DFT results

- CsCu [Pm-3m, #221]: PBEsol theoretical band gap 0.0 eV
- AsIn6P5 [Pmm2, #25]: r²SCAN formation energy -0.4 eV/atom